First-principles data

r2SCAN + Boltzmann transport with electron-phonon scattering run on tetragonal LaC2 (remark: this method missed its lab check) finished: electrical resistivity due to phonon scattering at 295 K, current along a = 19.7 μΩ-cm, phonon-limited electrical resistivity along c at 295 K = 11.4 μΩ-cm, electron-phonon resistivity ρe-ph at 295 K (inverse of the orientationally averaged conductivity) = 15.8 μΩ-cm, electron mean free path λ at 295 K, from the ρλ product and the phonon-limited resistivity = 7.88 nm
RPBE + Boltzmann transport run on MoIr3 [P63/mmc, #194] (remark: the same calculation in r2SCAN missed its lab check) finished: electrical resistivity due to phonon scattering at 295 K, current along a = 15.9 μΩ-cm, phonon-limited electrical resistivity along c at 295 K = 15.4 μΩ-cm, average electrical resistivity over crystal directions at 295 K, phonon scattering only = 15.7 μΩ-cm
RPBE + Boltzmann transport with electron-phonon scattering run on B2 ZrRu [Pm-3m, #221] (remark: the same calculation in r2SCAN missed its lab check) finished: intrinsic (phonon-limited) resistivity ρ at 295 K = 6.91 μΩ-cm, electron mean free path λ at 295 K, from the ρλ product and the phonon-limited resistivity = 25.9 nm
RPBE + Boltzmann transport run on Cu2HfIn [Fm-3m, #225] (remark: the same calculation in r2SCAN missed its lab check) finished: intrinsic (phonon-limited) resistivity ρ at 295 K = 13.7 μΩ-cm, intrinsic (phonon-limited) resistivity ρ at 373 K = 17.4 μΩ-cm, intrinsic (phonon-limited) resistivity ρ at 673 K = 31.7 μΩ-cm
RPBE + Boltzmann transport with electron-phonon scattering run on CrB-type ZrAl, lattice constants a < c < b (remark: the same calculation in r2SCAN missed its lab check) finished: electrical resistivity due to phonon scattering at 295 K, current along a = 21.1 μΩ-cm, ρb(295 K), phonon-limited = 55.6 μΩ-cm, phonon-limited electrical resistivity along c at 295 K = 46.8 μΩ-cm, electron-phonon resistivity ρe-ph at 295 K (inverse of the orientationally averaged conductivity) = 34.6 μΩ-cm, electron mean free path λ at 295 K, from the ρλ product and the phonon-limited resistivity = 3.99 nm
r2SCAN+SOC + Boltzmann transport run on TaB [Cmcm, #63] (remark: the same calculation in r2SCAN missed its lab check) finished: electrical resistivity due to phonon scattering at 295 K, current along a = 14.3 μΩ-cm, ρb(295 K), phonon-limited = 9.67 μΩ-cm, phonon-limited electrical resistivity along c at 295 K = 9.69 μΩ-cm, average electrical resistivity over crystal directions at 295 K, phonon scattering only = 10.8 μΩ-cm
PBEsol + Boltzmann transport with electron-phonon scattering run on Li2AuGe [F-43m] (remark: the same calculation in r2SCAN missed its lab check) finished: intrinsic (phonon-limited) resistivity ρ at 295 K = 11.9 μΩ-cm, electron mean free path λ at 295 K, from the ρλ product and the phonon-limited resistivity = 9.16 nm
r2SCAN + Boltzmann transport run on L10 PdCd (remark: this method missed its lab check) finished: electrical resistivity due to phonon scattering at 295 K, current along a = 4.31 μΩ-cm, phonon-limited electrical resistivity along c at 295 K = 2.21 μΩ-cm, average electrical resistivity over crystal directions at 295 K, phonon scattering only = 3.27 μΩ-cm
RPBE + Boltzmann transport with electron-phonon scattering run on B2 TiBe (remark: the same calculation in r2SCAN missed its lab check) finished: intrinsic (phonon-limited) resistivity ρ at 295 K = 24.1 μΩ-cm, electron mean free path λ at 295 K, from the ρλ product and the phonon-limited resistivity = 13.2 nm
r2SCAN + Boltzmann transport with electron-phonon scattering run on B2 CaCd [Pm-3m, #221] (remark: this method missed its lab check) finished: intrinsic (phonon-limited) resistivity ρ at 295 K = 10.6 μΩ-cm, electron mean free path λ at 295 K, from the ρλ product and the phonon-limited resistivity = 9.96 nm
PBEsol + Boltzmann transport run on LuNi2Si2 [I4/mmm, #139] (remark: the same calculation in r2SCAN missed its lab check) finished: electrical resistivity due to phonon scattering at 295 K, current along a = 19.9 μΩ-cm, phonon-limited electrical resistivity along c at 295 K = 11.1 μΩ-cm, average electrical resistivity over crystal directions at 295 K, phonon scattering only = 15.7 μΩ-cm
r2SCAN + Boltzmann transport run on HfNi2Si2 [I4/mmm] (remark: this method missed its lab check) finished: electrical resistivity due to phonon scattering at 295 K, current along a = 15.3 μΩ-cm, phonon-limited electrical resistivity along c at 295 K = 8.27 μΩ-cm, average electrical resistivity over crystal directions at 295 K, phonon scattering only = 11.9 μΩ-cm
r2SCAN + Boltzmann transport run on cubic SnP (remark: this method missed its lab check) finished: intrinsic (phonon-limited) resistivity ρ at 295 K = 9.09 μΩ-cm, intrinsic (phonon-limited) resistivity ρ at 373 K = 11.8 μΩ-cm, intrinsic (phonon-limited) resistivity ρ at 673 K = 21.8 μΩ-cm
r2SCAN + Boltzmann transport with electron-phonon scattering run on RhSn [P213, #198] (remark: this method missed its lab check) finished: intrinsic (phonon-limited) resistivity ρ at 295 K = 47.1 μΩ-cm, electron mean free path λ at 295 K, from the ρλ product and the phonon-limited resistivity = 9.90 nm
r2SCAN + Boltzmann transport with electron-phonon scattering run on fcc Ca finished: intrinsic (phonon-limited) resistivity ρ at 295 K = 6.03 μΩ-cm, electron mean free path λ at 295 K, from the ρλ product and the phonon-limited resistivity = 21.1 nm
r2SCAN + Boltzmann transport with electron-phonon scattering run on Nb2SnC MAX phase [P63/mmc, #194] (remark: this method missed its lab check) finished: electrical resistivity due to phonon scattering at 295 K, current along a = 14.1 μΩ-cm, phonon-limited electrical resistivity along c at 295 K = 30.3 μΩ-cm, electron-phonon resistivity ρe-ph at 295 K (inverse of the orientationally averaged conductivity) = 17.1 μΩ-cm, electron mean free path λ at 295 K, from the ρλ product and the phonon-limited resistivity = 6.62 nm